With r2SCAN, we obtain for Sr2Mg3F10 in C2/m a cell volume per atom of 12.2 Å³ per atom. With r2SCAN+rVV10, we obtain for C14H8Se2 in P21/c an energy above the convex hull of 206 meV atom⁻¹, an E_coh per atom of 5.40 eV/atom and a volumetric mass density of 2.03 g/cc. With r2SCAN, we obtain for Rh3ZnC in Pm-3m a number of 4d electrons per rhodium atom in filled states of 8.1, an occupied Rh 4d band center relative to the Fermi level of -2.73 eV, a number of 3d electrons per zinc atom in filled states of 10, an occupied Zn 3d band center relative to the Fermi level of -6.88 eV, a number of 2p electrons per carbon atom in filled states of 3.1 and an occupied C 2p band center relative to the Fermi level of -6.07 eV. With r2SCAN, we obtain for SrRu2Zn2C in P4/mmm a closest Ru–C contact distance of 2.05 Å, a closest Ru–Zn contact distance of 2.58 Å and a closest Sr–C contact distance of 2.86 Å. With r2SCAN+U, we obtain for Li2MgPuO4 in I-4m2 an average volume of lithium atoms by Bader partitioning of 3.3 Å3, an average volume of magnesium atoms by Bader partitioning of 4.8 Å3, an average volume of plutonium atoms by Bader partitioning of 15.5 Å3 and an average volume of oxygen atoms by Bader partitioning of 15.3 Å3. With r2SCAN, we obtain for NbFe2B in Cmcm a closest Fe–B contact distance of 2.13 Å and a closest Nb–B contact distance of 2.44 Å. Calculations on Mn3OF5 in P2/m with r2SCAN+U yield a magnetic moment of 0.00 μB per atom. Calculations on FeAuCl5 in P-1 with r2SCAN+U+rVV10 yield a closest Fe–Cl contact distance of 2.15 Å and a closest Au–Cl contact distance of 2.34 Å. Calculations on KCdIrCl6 in P312 with r2SCAN+rVV10 shifted to the HSE06 gap yield a refractive index in the long-wavelength limit of 1.82, an electronic contribution to the dielectric constant of 3.31, a n(589 nm) of 1.86, a long-wavelength Δn of 0.046, an optical anisotropy Δn (589 nm) of 0.054 and a V_d of 30. Calculations on PrAl3Br12 in P3121 with r2SCAN+rVV10 yield a closest Al–Br contact distance of 2.25 Å and a closest Pr–Br contact distance of 2.97 Å. With r2SCAN+rVV10, we obtain for FrPmSe2 in R-3m a CBM effective mass of 0.47 m_e. With r2SCAN, we obtain for BaScV2O8 in P-3m1 an average volume of barium atoms by Bader partitioning of 24.7 Å3, an average volume of scandium atoms by Bader partitioning of 8.4 Å3, an average volume of vanadium atoms by Bader partitioning of 7.7 Å3 and an average volume of oxygen atoms by Bader partitioning of 17.8 Å3.